## monoclinic CoMnFe$_2$B$_4$ (Pm), 1/1 SL
RPBE results
mean density of states in a window of roughly ±0.4 eV centred on E$_F$: 0.668 states/eV per atom
degree of spin polarisation around E$_F$: -51.06 %
highest spin moment of any atom: 1.539 μ_B

## orthorhombic PtFe$_2$B$_3$ (Cmcm)
LDA results
remark: not the ground state; doubtful: it includes the strain energy of another functional's geometry
formation energy: -0.25 eV/atom